According to r2SCAN, Ir7 Mg1 (No. 225) has a width of the spectral range with hyperbolic behavior of 0.00 eV, a CIELAB chroma C*ab of 0.00, a lightness in CIE L*a*b* colour space of 89, an a* of 0.00, a CIE 1976 colour parameter b* of 0.00 and a smallest principal value of ħω_p of 7.49 eV.